* amorphous InGaZnO4 of low density (4.75 g/cm³), O atom (bonded to 1 In and 2 Zn; 3.83 Å from the defect) at an O vacancy holding one H (charge +1; as H on metal; the missing O was bonded to 1 In, 1 Ga and 2 Zn; nearest metals Zn at 1.7 Å, Zn at 1.9 Å, Ga at 2.2 Å, In at 2.5 Å and Zn at 3.1 Å): HSE06 on r2SCAN geometries (remark: such values missed their lab check; a learned potential made the glass) oxygen-17 quadrupolar coupling C_Q -3.98 MHz